Computed values

Crystal; Space group; Case; Method; Remark; Result
amorphous InGaZnO4 of low density (5.24 g/cm³); -; "O atom (of a hydroxyl; neighbours Ga at 1.89 Å (which has 4 O), Zn at 1.97 Å (4 O); H at 0.966 Å; 0.97 Å from the defect) at an O vacancy holding two H (charge +2; as one H on metal and a hydroxyl; the missing O was bonded to 2 Ga and 1 Zn; nearest metals Ga at 1.7 Å, Ga at 1.9 Å, In at 4.0 Å, Ga at 4.0 Å and Zn at 4.2 Å)"; LAK ΔSCF on r2SCAN geometries; "a learned potential made the glass; without the cell's charged background, about 0.2 eV higher per unit of positive charge"; core-electron binding energy shift ΔCEBE of O 1s from the O mean in the defect-free film 2.45 eV
CNH2 on the Al/Co-terminated (110) surface of CoAl; -; -; rev-vdW-DF2; this method missed its lab check; formation energy relative to CH4(g), NH3(g) and H2(g) 0.61 eV
aqueous cleavage of the Si-O bond of Si(OSiH3)2(SiH3)-OSiH3 (a cluster model of silicon's native oxide) by F⁻; -; 3 additional explicit water molecules, 1 M etchant, associative mechanism; ωB97M-V/SMD//B3LYP-D4; this method missed its lab check; "free energy of the pre-reaction complex with respect to the isolated reactants at 25 °C 43.4 kJ/mol; free energy of the adduct intermediate relative to the isolated reactants at 25 °C 28.2 kJ/mol; free energy of the second transition state (Si–O bond breaking) relative to the isolated reactants at 25 °C 68.5 kJ/mol; ΔGPC relative to isolated reactants (T = 25 °C) 36.8 kJ/mol"
CF3COOH adsorbed on the hydroxylated monoclinic HfO2 (-111) surface (2.3 terminal OH/nm² and 2.3 bridging OH/nm²); -; 0.76 intact molecules per nm²; HSE06-D3//r2SCAN+rVV10; "not checked against measurements; at best metastable, as a reacted form is lower in r2SCAN+rVV10; a bond of the surface opens"; adsorption energy (negative if bound) -1.83 eV
H_i defect in amorphous In-Ga oxide, cation ratio In:Ga = 3:1; -; charge -1 (hydroxyl), O–Ga bond length 1.88 Å, O–In 2.16 and 2.63 Å, H to next O 1.64 Å; r2SCAN; "a learned potential made the glass; this method's wavenumbers just missed their lab check"; "harmonic O-H stretching frequency 3144 1/cm; d_O-H 0.991 angstrom; QB(H) 0.62 e"
a-SiO2 (4.1 OH/nm²); -; "reaction [C2H2N3]* + HfCp(NMe2)3 → NMe2* + [C2H2N3]Hf(C5H5)(NMe2)2 (HfCp(NMe2)3 = (cyclopentadienyl)tris(dimethylamido)hafnium) at a full inhibitor layer of 1,2,4-triazole (bound by triazole + OH* → C2H2N3* + H2O; 3.4 per nm²), slab cell with a surface area of 1.45 nm²"; rev-vdW-DF2//r2SCAN+rVV10; "not checked against measurements; a higher saddle may lie on the way; an unconfirmed saddle; one patch of a glass that a learned potential made; the slab has a lower form"; "apparent barrier (transition state vs. separated reactants) -0.41 eV; reaction barrier from the adsorbed state 0.37 eV"
ZrHfO4; Pc; substitutional Al on the Hf site next to substitutional F on the O site, atomically ordered alloy, global-minimum geometry for each charge state q; DD-r2SCAN; not checked against measurements; "lowest diagonal component of the elastic dipole tensor in its principal axes, for charge state -2 and a Fermi level at the valence band edge (positive if it swells the crystal) 0.4 eV; P2 (principal elastic dipole components ordered P1 ≤ P2 ≤ P3, positive = expansive), q = -2, EF = E_VBM 4.0 eV; largest elastic dipole eigenvalue at charge -2, Fermi energy at the valence-band maximum (positive if the lattice expands) 10.2 eV"
the reaction CH2C(C)O* → CH2* + CCO* on Ru(10-11); -; -; harmonic transition-state theory on RPBE//rev-vdW-DF2; -; "log10 of the forward rate constant in s⁻¹ at 200 °C 10.3; log10 of the forward rate constant in s⁻¹ at 300 °C 11.0; log10 of the forward rate constant in s⁻¹ at 400 °C 11.5; 300 °C reverse rate constant per site at unit coverages, log10(k/s⁻¹) 3.6"
the aqueous cleavage of the Si-N bond of Si(NH2)3-NHSiH3 (a cluster model of silicon nitride) by H3PO4 with H3O⁺; -; 3 further explicit waters, etchant at 1 mol/L, its parts already together, associative path; ωB97M-V/C-PCM//B3LYP-D4; this method missed its lab check; "ΔG(INT3, adduct) vs. separated reactants at 25 °C -119.2 kJ/mol; ΔG(TS4) vs. separated reactants (2 H transfers, 25 °C) -120.8 kJ/mol; G(INT4, adduct) − G(separated reactants) at 25 °C -140.1 kJ/mol; Gibbs free energy of TS5 (H transfer) relative to the separated reactants at 25 °C -127.7 kJ/mol; free-energy difference at 25 °C (fifth intermediate, an adduct, minus separated reactants) -139.3 kJ/mol; Gibbs energy ΔG of transition state 6 (silicon–nitrogen bond cleavage) at 25 °C referenced to the reactants at infinite separation -107.3 kJ/mol"
wurtzite GaN; P63mc; As on N's site next to F on N's site, in its lowest form at each charge; DD-r2SCAN; "its two charges lie on unlike sites or axes; not checked against measurements"; "trap level Et − Ev (2+/0) 2.44 eV; pressure dependence of the (+2/0) level above EV, d(ET − EV)/dP -2 meV/GPa; ∂(E_CBM − ε(+2/0))/∂P 40 meV/GPa"
addition reaction MoO2Br2 + CH4 → Mo(CH3O)(OH)Br2 in the gas phase; -; -; transition-state theory with Eckart tunneling on r2SCAN-D4//ωB97X-D3(BJ); "not checked against measurements; needs a change of spin, so may be far slower; may be far slower at low pressure; a path in another spin may be far faster"; "log10 of the high-pressure-limit rate constant (cm³ molecule⁻¹ s⁻¹) for the singlet pathway at 100 °C -58.0; log10 of the high-pressure-limit rate constant (cm³ molecule⁻¹ s⁻¹) for the singlet pathway at 200 °C -48.5; log10 of the high-pressure-limit rate constant (cm³ molecule⁻¹ s⁻¹) for the singlet pathway at 300 °C -42.3; log10 of the high-pressure-limit rate constant (cm³ molecule⁻¹ s⁻¹) for the singlet pathway at 400 °C -37.9"
Pca2₁ Hf0.5Zr0.5O2 with Gd on 12.5% and Nb on 12.5% of the cation sites; -; stress-free, Hf12Zr12Gd4Nb4O64 SQS supercell, one configuration; r2SCAN+rVV10; "not checked against measurements; uncertain, as one strain is very soft"; "B_VRH 189 GPa; shear modulus (Voigt–Reuss–Hill average) 102 GPa"
InMe3 adsorbed on fluorinated α-Al2O3(0001), with 15.3 bridging F per nm²; -; 0.73 intact molecules per nm²; r2SCAN+rVV10; not checked against measurements; adsorption energy (negative if bound) -0.45 eV
Si(111), with one H on each top Si atom; -; etch step (*Si)SiCl3 + H2O(g) → *SiH + SiCl3(OH)(g) (H2O breaking the last Si-Si back bond), 1.15 nm² cell; r2SCAN+rVV10; -; "Si-O distance at the transition state (a bond that the reaction forms) 1.76 Å; Si-H distance at the transition state (a bond that the reaction forms) 2.03 Å; oxygen–hydrogen separation in the transition state for the bond that breaks 1.07 angstrom; scissile Si–Si bond length in the transition-state geometry 3.10 angstrom; transition-state imaginary frequency ν‡ (lower limit) 445 1/cm"
OH-terminated 4H-SiC(0001) (one OH per surface Si atom); -; "Hf atom (in C6H18HfN3; bonded to 3 N, and to 3 O of the surface) of the adsorbed product of the step O-H* + Hf(NMe2)4 → O-Hf(NMe2)3* + HNMe2, at a coverage of 1.02/nm²"; r2SCAN ΔSCF on r2SCAN+rVV10 geometries; "not checked against measurements; an idealized termination; the product may have lower forms; less sure for a transition metal in a compound"; "BE(Hf 4f7/2) − BE(Hf 4f7/2, Hf bonded to 4 N in gaseous Hf(NMe2)4) 0.18 eV; initial-state part of the Hf 4f7/2 shift (relative to Hf bonded to 4 N in gaseous Hf(NMe2)4) 1.13 eV; final-state (screening) part of the Hf 4f7/2 shift (relative to Hf bonded to 4 N in gaseous Hf(NMe2)4) -0.95 eV"
amorphous mixed oxide of indium, gallium and zinc in the atomic proportions 10:1:1; -; "Ga atom (with a share of the trapped electrons; neighbours O at 1.84, 1.88 and 1.91 Å; nearest metal In at 2.86 Å; 1.61 Å from the defect) at an O vacancy holding one H (charge -1; as H on metal; the missing O was bonded to 3 In; nearest metals Ga at 1.6 Å, In at 2.1 Å, In at 2.1 Å, In at 2.2 Å and In at 3.9 Å)"; HSE06 on r2SCAN geometries; "such values missed their lab check; a learned potential made the glass; it may ionize in a larger cell; metals trap two of the electrons, and in HSE06 such forms are almost never as stable as charge +1; the sign means little, as η is near 1"; "⁷¹Ga QCC (C_Q) -13.1 MHz; asymmetry parameter η of the electric field gradient tensor 0.90"
gaseous InH3(OMe2); -; name: (dimethyl ether)trihydridoindium; ωB97M-V//ωB97X-D3(BJ); -; "H 1s contribution to the hole orbital after ionisation without geometry relaxation 67 %; In 5p contribution to the hole orbital after ionisation without geometry relaxation 27 %; rms radius of the orbital vacated by ionization without geometry relaxation 1.8 angstrom"
reaction Mo((CH3)3CN)2(N(CH3)2)2* → Mo((CH3)3CN)(N(CH3)2)2* + (CH3)3CN* on Mo(110) precovered with 4.6 NH per nm²; -; lateral cell area: 1.75 nm²; optB88-vdW//rev-vdW-DF2; the same calculation in rev-vdW-DF2 missed its lab check on clean surfaces' barriers; "energy barrier for the surface reaction from the adsorbed initial state 0.59 eV; ETS − E(gas-phase reactant) -2.99 eV; transition-state destabilization relative to the clean surface, both energies referenced to the gas (positive = less stable) 1.25 eV"
gaseous ReOCl3; -; name: trichlorooxorhenium; binary-encounter-Bethe (BEB) theory on Hartree-Fock orbitals with an ωB97M-V threshold; "not checked against measurements; Hartree-Fock's electronic state may differ from DFT's"; "total electron ionization cross section at 70 eV 13.8 Å²; total electron ionization cross section at 100 eV 13.6 Å²; total electron ionization cross section at 200 eV 11.0 Å²; total electron ionization cross section at 500 eV 6.53 Å²; total electron ionization cross section at 1000 eV 3.98 Å²"
Co_ad on free-standing ML 2H-WSe2; -; -; HSE06; not checked against measurements; binding energy of the free neutral atom to the sheet (positive if bound) 0.62 eV
the gas-phase dissociation Si2HCl5⁻ → SiCl3⁻ + SiHCl2; -; parent molecule: pentachlorodisilane; ωB97M-V//ωB97X-D3(BJ); not checked against measurements; energy change on dissociation at 0 K 1.34 eV
dissociative electron ionisation of an isolated CuClBr molecule into CuCl⁺, atomic bromine and 2 outgoing electrons; -; -; B2GP-PLYP-D3(BJ)//ωB97X-D3(BJ); not checked against measurements; thermochemical threshold at 0 K 11.48 eV
amorphous In-Zn-O with In:Zn = 5:1; -; "O atom (neighbours In at 2.03 Å (which has 5 O), In at 2.08 Å (6 O), In at 2.13 Å (6 O); H at 2.20 Å; 2.2 Å from the defect) at interstitial H (charge 0; as H on metal; nearest metals In at 2.0 Å, In at 2.1 Å, Zn at 3.1 Å, In at 3.2 Å and In at 3.5 Å)"; LAK on r2SCAN geometries; "a learned potential made the glass; the structure isn't a minimum in HSE06; this form is never the stable one in HSE06"; "l = 0 component of the spin population in the atom's PAW augmentation sphere 0.007 electrons; on-site p spin magnetisation within the PAW radius 0.194 electrons"
NHN/Rh(111); -; -; rev-vdW-DF2; this method missed its lab check; formation energy relative to NH3(g) and H2(g) 1.59 eV
Hf_ad on free-standing ML 2H-MoTe2; -; -; HSE06; "the same atoms are lower as another defect; not checked against measurements"; neutral formation energy referenced to hcp Hf 4.52 eV
dissociation of an isolated LaI2(OH) molecule into LaI(OH) and I⁻ upon capture of a free electron; -; -; r2SCAN-D4//ωB97X-D3(BJ); not checked against measurements; thermochemical threshold at 0 K 0.89 eV
C; Fd-3m; substitutional Si on the C site at the (111) intrinsic stacking fault, in the q = 0 charge state; HSE06 on r2SCAN geometries (VASP); not checked against measurements; ΔE_seg (site adjacent to the fault plane, nearest position, negative = segregation favored) -0.389 eV
reaction [Sn(OH)6]²⁻ + C3H4O4 ⇌ [Sn(C3H2O4)(OH)4]²⁻ + 2 H2O in aqueous solution; -; ligand, in any protonation state: malonate; r2SCAN-D4/SMD//B3LYP-D4 with no outer waters; not checked against measurements, and ωB97M-V/SMD's mean absolute error on binding constants is 8.1 log units; decadic logarithm of Keq at 25 °C 17.0
amorphous mixed oxide of indium, gallium and zinc in the atomic proportions 1:1:4; -; "O atom (bonded to 1 In and 3 Zn; 3.02 Å from the defect) at interstitial H (charge -1; as H on metal; nearest metals Zn at 1.7 Å, In at 1.9 Å, Zn at 2.5 Å, In at 2.9 Å and Zn at 3.2 Å)"; HSE06 on r2SCAN geometries; "such values missed their lab check; a learned potential made the glass; usually not the lowest form at this charge"; nuclear quadrupole coupling constant C_Q of ¹⁷O -2.12 MHz
ScAg2; I4/mmm; r2SCAN structure; LAK + Boltzmann transport with a constant mean free path; not checked against measurements; "orbital MR (B ⊥ I, Bλ = 100 T nm, three-axis average) 0.40 %; orbital MR (B ⊥ I, Bλ = 1000 T nm, three-axis average) 17 %; longitudinal Lorentz-force magnetoresistance Δρ/ρ0 (three-axis mean, B × mean free path = 100 T nm) 0.22 %; longitudinal Lorentz-force magnetoresistance Δρ/ρ0 (three-axis mean, B × mean free path = 1000 T nm) 9.9 %"
amorphous Ga-Zn-O with Ga:Zn = 1:1; -; Ga atom (bonded to 5 O at 1.86 to 2.11 Å), quenched, defect-free, sample ID 2; LAK on r2SCAN geometries; "such values missed their lab check; a learned potential made the glass"; ⁷¹Ga QCC (C_Q) -15.2 MHz
the gas-phase reaction TaCl4I → TaCl4 + I; -; -; r2SCAN-D4//PBE0-D3(BJ); -; bond strength as the dissociation enthalpy at T = 298 K 212.3 kJ/mol